DFT results

When InGe2As3Te in Cm, no. 8 is calculated with r²SCAN+rVV10, the ρ_calc is 5.49 g/cc, the energy above the lowest-energy combination of other phases is 127 meV atom⁻¹ and the E_coh is 3.25 eV atom⁻¹.